Calculated properties

the aqueous cleavage of the Ga-N bond of Ga(OH)2(H2O)-NHGa(OH)2(H2O) (a cluster model of GaN) by HF2⁻, 3 further explicit waters, etchant at 1 mol/L, a path on which the metal first binds the new group by ωB97M-V/C-PCM//B3LYP-D4 (remark: this method missed its lab check; the change with temperature is unreliable; the metal has fewer neighbors than in many solids, so may react far more easily than its film; the metal may hold too few waters; ωB97M-V's barriers on metals are below measured ones; forms with a further bridge, which can be much lower, were left out) => log10 of the reaction rate per bond in 1/s from the Eyring equation at 80 °C with 1 M etchant 5.8
bare amorphous Al2O3, surface O atom (bonded to H and 2 Al; level with the adsorbate-free surface's top heavy atom) beside reacted EtSH (split into C2H5S (on Al) and H (on O)), coverage 0.90 per nm² by PBEsol ΔSCF on r²SCAN+rVV10 geometries (remark: its lab check passed, but had no case like this; one small patch, and a learned potential made the glass; other products may be lower) => O 1s core-level binding energy (CLBE, from the surface's pre-adsorption vacuum level, aligned to one measured peak) 538.77 eV, XPS chemical shift of O 1s from the substrate component 1.88 eV
non-crystalline In–Ga–Zn oxide with [In]:[Ga]:[Zn] = 3:1:1, O atom (bonded to 3 In and 1 Ga; 2.74 Å from the defect) at interstitial H (charge +1; as a hydroxyl; nearest metals In at 2.5 Å, Ga at 2.6 Å, In at 2.7 Å, In at 2.7 Å and In at 2.7 Å) by HSE06 on r²SCAN geometries (remark: such values missed their lab check; a learned potential made the glass) => ¹⁷O quadrupolar coupling constant C_Q 2.40 MHz
beta-Ga₂O₃ (C2/m) containing 1.6×10²¹ tellurium atoms per cubic centimeter in place of 4.17% of its gallium atoms, ordered array of neutral impurities, 6 nearest-neighbor O, pure host's r2SCAN lattice, local symmetry Cs, spin-orbit coupling neglected by LAK on r²SCAN geometries (remark: not checked against measurements) => theoretical undoped host band gap 3.243 eV
hydroxylated β-Ga2O3(010), with 5.8 terminal OH and 5.8 bridging OH per nm², O atom (bonded to O and Ga of the surface; accepting an H bond from O) of reacted atomic O (turned into HO2 (with OH from the slab, on Ga)), coverage 0.73 per nm² by r²SCAN+rVV10 (remark: other products may be lower) => O–O bond length to the surface 1.46 angstrom, oxygen–gallium bond distance to the surface 1.88 angstrom, H···A contact length of the accepted hydrogen bond (D = O) 1.98 angstrom, height h above the top non-H atom of the adsorbate-free slab -0.3 angstrom
ZnInGaO4 (R3m), interstitial Fe, ordered model, charge +3, 5 unpaired electrons, no free-carrier scattering, 1e20 defects/cm³ by PBEsol (partly with r²SCAN force constants) + T-matrix and Boltzmann transport (remark: the same calculation in r2SCAN missed its lab check on dopants that give free carriers; the defect's scattering is probably a little low; leaves out scattering by the defect's spin or reorientation; the real, disordered material conducts heat much less well) => mean defect-induced phonon scattering rate at 0.5 THz 0.086 ns⁻¹
(CH3)2NH adsorbed on the clean Ni(100) surface, molecular adsorption, coverage 1.04 nm⁻² by r²SCAN+rVV10 (remark: this method missed its lab check) => adsorption energy (negative if bound) -1.55 eV
reactant complex of the gas-phase oxidative addition Ru(CH3)Cp(CO) + H2O → RuH(CH3)Cp(OH)(CO), singlet state by PW6B95-D3(BJ)//ωB97X-D3(BJ) (remark: not checked against measurements) => H(298 K) − ΣH(free reactants, 298 K) -58.4 kJ/mol
bare In0.5Ga0.5As(110), etch step *AsH + HF(g) → F (on 1 In) + *AsH-H (HF splitting its H-F bond; once the site has reacted with 1 HF), 1.46 nm² cell by r²SCAN+rVV10 (remark: the alloy is an ordered stand-in; the saddle covers only a later part of the step; charges from the smooth valence density) => transition-state Bader charge summed over all atoms of the incoming gas -0.48 e
GeS₂ with an amorphous structure, reaction S-S + H2O → S-OH + H-S of one molecule with one S-S bond, bond with the minimum transition-state energy among those sampled by rev-vdW-DF2 on r²SCAN+rVV10 geometries (remark: barely checked against measurements; a learned potential made the glass; probably about 0.2 eV too low, to judge by coupled cluster on molecules) => barrier height from the molecule's lowest-energy configuration adjacent to the bond 1.99 eV
Nb₂O₅ with an amorphous structure, reaction Nb-O + HF → Nb-F + H-O of one molecule with one Nb-O bond, one scissile bond of 1.79 Å selected for a low-lying transition state, with 6 O around the target Nb and 2 Nb around the leaving O, whose other bond is at 144° to it by r²SCAN+rVV10 (remark: this method missed its lab check on reaction energies; a learned potential made the glass; other bonds change too; the search is unsure in glasses with a metal; the molecule falls apart with no barrier; the attacked bond doesn't fully break) => free energy change of the reaction at 25 °C with every gaseous species at 1 bar -0.50 eV, free energy change of the reaction at 400 °C with every gaseous species at 1 bar 0.04 eV, free energy change of the reaction at 900 °C with every gaseous species at 1 bar 0.74 eV
non-crystalline In–Ga–Zn oxide with [In]:[Ga]:[Zn] = 1:3:2, O atom (bonded to 1 In, 1 Ga and 1 Zn; 2.94 Å from the defect) at an O vacancy with one H 3.8 Å away (charge -1; as H on metal; the missing O was bonded to 3 Ga; the metals nearest to the vacant site are Ga at 1.4 Å, In at 2.1 Å, Zn at 2.4 Å, Ga at 3.3 Å and Ga at 3.4 Å) by DFT-r2SCAN (remark: such values missed their lab check; a learned potential made the glass; metals trap two of the electrons, and in HSE06 such forms are almost never as stable as charge +1) => ¹⁷O quadrupolar coupling constant C_Q 5.12 MHz, EFG tensor asymmetry 0.28
anatase TiO2 (I41/amd) with F on 0.781% of the O sites (4.6×10²⁰ cm⁻³), periodic array of neutral dopants, at the undoped r2SCAN lattice, no spin-orbit coupling by DFT-r2SCAN (remark: not checked against measurements) => free-electron density normalized to the dopant density (n/N_dop) 1
an α-In2Se3-type monolayer of GaInSe3 (Se-Ga-Se-In-Se from the bottom), the polar form is the one with its fourfold metal below, in a form that is polar, but stacked as AbBaC, on its own relaxed lattice by DFT-PBEsol (remark: not checked against measurements) => total energy referenced to the polar state 8.10 meV per 5-atom cell
amorphous indium gallium oxide with an atomic In:Ga ratio of 1:1, O atom (bonded to 1 In and 2 Ga; 3.69 Å from the defect) at interstitial H (charge -1; as a hydroxyl; nearest metals Ga at 2.3 Å, Ga at 2.5 Å, In at 2.5 Å, In at 3.2 Å and In at 3.2 Å) by DFT-r2SCAN (remark: not checked against measurements; a learned potential made the glass; metals trap two of the electrons, and in HSE06 such forms are almost never as stable as charge +1; includes a lasting rearrangement of the glass; without the cell's charged background, about 0.2 eV higher per unit of positive charge; with the core hole its sign may differ) => O 1s binding energy shift without final-state effects, relative to the O average in the defect-free film 0.12 eV, O 1s binding energy shift in the initial-state approximation, relative to the same atom without the defect -0.03 eV
N* on fluorinated rutile GeO₂(110) (terminal F: 5.6 nm⁻², bridging F: 5.6 nm⁻²), adsorbate density 0.93 nm^-2 by r²SCAN+rVV10 (remark: at best metastable, as a reacted form is lower in r2SCAN+rVV10) => adsorbate net charge from Bader analysis 0.01 e, adsorbate-induced shift of the vacuum level -0.02 eV, adsorbate magnetic moment, Hirshfeld spin analysis, magnitude 2.94 Bohr magnetons
reaction Al(iPr-amd)(CH3)2* → Al(iPr-amd)(CH3)* + CH3* on Al-terminated NiAl(100), iPr-amd: N,N'-diisopropylacetamidinate by harmonic transition-state theory on optB88-vdW//rev-vdW-DF2 (remark: the same calculation in rev-vdW-DF2 missed its lab check on barriers) => log₁₀ of the forward rate constant kf (s⁻¹) at 200 °C 8.6, log₁₀ of the forward rate constant kf (s⁻¹) at 300 °C 9.3, log₁₀ of the forward rate constant kf (s⁻¹) at 400 °C 9.9, log10 of the site-normalized backward rate constant in s⁻¹ at unit coverages, 300 °C 0.3, log₁₀ of the surface reaction probability per collision from the gas phase at 300 °C 0.0
C(001)-(2×1):H, neutral Ge atom on C's site, periodic surface cell, 1.01 nm² by RPBE//r²SCAN+rVV10 (remark: r2SCAN+rVV10 missed its lab check) => energy change on moving the atom from the ninth layer to the top layer -4.62 eV, E(layer 2) − E(layer 9) -2.81 eV, energy of the atom in the third layer between the dimer rows relative to the ninth layer -2.17 eV, segregation energy from the ninth to the third atomic layer (under a dimer row), negative if favourable 0.14 eV, ΔE_seg (L9 → L4, trough site between dimer rows), <0 favourable -1.31 eV, ΔE_seg (L9 → L4, sub-dimer-row site), <0 favourable 0.90 eV
HfZrO4 (Pc), La on Hf's site next to interstitial H, polar orthorhombic phase, Hf and Zr in alternate (001) planes, charge -1, spin 1/2, about C1 symmetry, nucleus: Hf with 7 O at 2.07 to 2.20 Å, 3.39 Å from the atom with the most spin by DD-PBE0 on HSE06 geometries (remark: hardly checked against measurements for such a metal; this charge is never the stable one; the isotropic part lacks core polarization) => isotropic hyperfine coupling constant of ¹⁷⁷Hf -5.30 MHz, ¹⁷⁷Hf anisotropic hyperfine parameter b (A∥ = a + 2b) 1.73 MHz
the reaction Co(Me-amd)2* → Co(CH3NC(CH3)NCH2)(Me-amd)* + H* on Co/Si-terminated CoSi(100) precovered with 6.4 Cl per nm², 1.56 nm² cell, Me-amd: N,N'-dimethylacetamidinate by rev-vdW-DF2 (remark: the barrier may be far too high, as the path may not begin at the reactant's lowest pose; the surface itself rearranges; the layer rearranges into a higher form than its reference, and a lower one may exist; the barrier may be too low, as DFT didn't follow the whole path) => stretched C-H bond length in the TS geometry (bond breaking) 1.51 angstrom, magnitude of the TS imaginary frequency with the slab atoms held fixed 783 1/cm, net QTAIM charge on the adsorbate in the transition state -0.80 e, zero-point energy contribution to the forward activation barrier -0.15 eV
vacant arsenic site near the boundary between the Al₂O₃ overlayer and indium-terminated InAs(001), 8.2 Å into the InAs from interface 2, the lower cation-terminated (001) face of InAs against Al2O3, at a site bonded to 4 In by HISS (remark: one site in one model; one charge is only metastable; includes a wider rearrangement of the stack; a charge may be bound only by the small cell; the same calculation in HSE06 missed its lab check) => Fermi level position above the InAs VBM where the stable charge state changes between -2 and -3 1.43 eV
HNMe2 adsorbed on fluorinated anatase TiO2(001), with 4.7 terminal F per nm², coverage 0.78 per nm², intact by r²SCAN+rVV10 (remark: the real surface's reconstruction is left out) => surface preparation energy (distortion to the adsorption geometry) 0.76 eV, deformation energy of the adsorbate 0.05 eV, adsorbate-surface interaction energy relative to the deformed fragments -2.44 eV, nonlocal vdW term of the adsorption energy -0.35 eV
Si₃H₈* → SiH₃SiHSiH₃* + H* on Si-terminated IrSi(011) (b < a < c) with 7.6 Si nm⁻² preadsorbed, cell cross-section 1.57 nm^2 by r²SCAN+rVV10//rev-vdW-DF2 (remark: the same calculation in rev-vdW-DF2 missed its lab check on clean surfaces' barriers; it binds differently on the clean surface; the clean surface's value is doubtful) => transition-state energy relative to that on the clean surface, both referenced to the gas phase 0.21 eV
hydroxylated w-ZnO(101̄0), 3.0 OH_t + 3.0 OH_b + 3.0 H₂O per nm², C atom (in C2H5S; bonded to 3 H and C) of reacted EtSH (split into C2H5S (on Zn) and H2O (with OH from the slab, with no bond to the surface)), 0.75 nm⁻² coverage by r²SCAN ΔSCF on r²SCAN+rVV10 geometries (remark: not checked against measurements; other products may be lower) => C 1s CLS (reference: C bonded to 3 H and C in gas-phase C2H5SH) -1.64 eV, initial-state part of the C 1s shift (relative to C bonded to 3 H and C in gaseous EtSH) -0.33 eV, final-state (screening) part of the C 1s shift (relative to C bonded to 3 H and C in gaseous EtSH) -1.31 eV
pre-reaction complex of the gas-phase ligand exchange HfH₃I + BH₃ → HfH₄ + BH₂I, singlet state by ωB97M-V//ωB97X-D3(BJ) (remark: not checked against measurements) => H(298 K) − ΣH(free reactants, 298 K) -237.5 kJ/mol
non-crystalline In–Ga–Zn oxide with [In]:[Ga]:[Zn] = 2:1:3, Zn atom (bonded to 4 O; 3.42 Å from the defect) at an O vacancy holding two H (charge +2; as one H on metal and a hydroxyl; the missing O was bonded to 4 In; nearest metals In at 2.2 Å, In at 2.2 Å, In at 2.5 Å, Zn at 3.0 Å and In at 3.1 Å) by DFT-r2SCAN (remark: not checked against measurements; a learned potential made the glass; includes a lasting rearrangement of the glass; without the cell's charged background, about 0.2 eV higher per unit of positive charge; with the core hole its sign may differ) => Zn 1s binding energy shift without final-state effects, relative to the Zn average in the defect-free film 0.51 eV, Zn 1s binding energy shift in the initial-state approximation, relative to the same atom without the defect 0.38 eV
bare (111)-oriented Ir, band of the rock of CH3 bonded to Si (mixed with the antisymmetric Si-C stretch of CH3 bonded to Si; the 2nd highest in wavenumber of 3 such; 2 modes per cell) at the reacting site after the step SiHMe3 → SiMe3* + H*, supercell cross-section 1.0 nm² by rev-vdW-DF2 (remark: not checked against measurements; the product may have lower forms) => infrared band strength per cell for out-of-plane polarisation 0.0 km/mol
β-Si₃N₄(0001) with NH₂ at 6.0 × 10¹⁴ cm⁻² and NH at 6.0 × 10¹⁴ cm⁻², reaction N-Ti(NH2)2(NMe2)* + NH3 → N-Ti(NH2)3* + HNMe2 (co-reactant's ligand exchange; following N-H* + Ti(NMe2)4 → N-Ti(NMe2)3* + HNMe2 and then N-Ti(NMe2)3* + NH3 → N-Ti(NH2)(NMe2)2* + HNMe2 and then N-Ti(NH2)(NMe2)2* + NH3 → N-Ti(NH2)2(NMe2)* + HNMe2; the grafted Ti is bonded to one NH of the surface), slab area 1.50 nm² per cell by HSE06-D3(BJ)//r²SCAN+rVV10 (remark: r2SCAN+rVV10 missed its lab check on barriers) => transition-state energy above the adsorbed reactants 1.00 eV, relative energy of the TS (separated reactants = 0) 0.55 eV, reverse barrier from the adsorbed products 0.34 eV, overall barrier Eb (biggest climb from any state to a downstream state, up to and including desorption) 1.00 eV
amorphous In2O3, reaction In-O + H2 → In-H + H-O of one molecule with one In-O bond, at one 2.23 Å bond picked as typical, with the attacked In bonded to 6 O, and the leaving O to 4 In at angles of 101°, 103° and 114° to the bond by r²SCAN+rVV10 (remark: barely checked against measurements; a learned potential made the glass; probably about 0.2 eV too low, to judge by coupled cluster on molecules; the search is unsure in glasses with a metal; reducing the cations instead may be far more favourable) => transition state energy ETS (referenced to the free gas and pristine glass) 1.75 eV
wurtzite aluminium nitride, O(N), total magnetization (μB): 1 for q = 0, 0 for q = -1 by DFT-r2SCAN (remark: one charge is never the lowest (negative U); such energies were too low in their lab check) => vertical defect-to-conduction-band transition energy, initial charge -1 1.92 eV, Eem for hole capture at q = -1 (vertical, if radiative) 2.99 eV
Ge(111), with one H on each top Ge atom, etch step (*Ge)GeH3 + *Ge-H → *Ge + *Ge + GeH4(g) (GeH4 leaving, with a neighbour's H; once the site has reacted with 2 H2), 1.25 nm² cell by rev-vdW-DF2//r²SCAN+rVV10 (remark: r2SCAN+rVV10 missed its lab check on barriers; may include the relief of strain in an etched pit) => reverse barrier from the adsorbed products 0.55 eV
reactant complex of the gas-phase ligand exchange W((CH3)3CN)2(N(CH3)2)2 + BH3 → WH((CH3)3CN)2(N(CH3)2) + BH2N(CH3)2, singlet state by ωB97M-V//ωB97X-D3(BJ) (remark: not checked against measurements) => H(298 K) − ΣH(free reactants, 298 K) -164.8 kJ/mol